Simulation summary

Calculations on a Cu5Au6Ni(001) slab (#71) (17.9 Å film) with HSE06 (remark: doubtful: it includes the strain energy of another functional's geometry) yield a surface energy of 1.13 J/m2. Calculations on the (110) surface of Sc4AgZn (P4/mmm) (6.9 Å film) with mBEEF (remark: doubtful: it includes the strain energy of another functional's geometry) yield a surface energy of 1.11 J/m2.